DFT results

## Ga$_{2}$S$_{3}$ (monolayer, structure type α-In$_{2}$Se$_{3}$), at +1% biaxial strain, relaxed from a polar start, fourfold metal below and sixfold above
r2SCAN+rVV10 results
remark: not checked against measurements
shortest Ga-S bond distance (Ga coordination number 4): 2.19 Å
maximum Ga–S bond length for Ga with coordination number 4: 2.33 Å
shortest Ga-S bond distance (Ga coordination number 6): 2.37 Å
maximum Ga–S bond length for Ga with coordination number 6: 2.60 Å

## GaAs in F-43m, ordered alloy with S on 1 of 8 As sites, neutral Ga8As7S cell of symmetry F-43m, in tension along [111], other stresses relaxed
r²SCAN results
smallest gallium–sulfur separation at maximum stress between atoms that were neighbours at zero strain: 2.44 Å
maximum Ga–S bond length at peak stress (bonds as defined in the unstrained crystal): 3.08 Å
smallest gallium–arsenic separation at maximum stress between atoms that were neighbours at zero strain: 2.43 Å
maximum Ga–As bond length at peak stress (bonds as defined in the unstrained crystal): 2.69 Å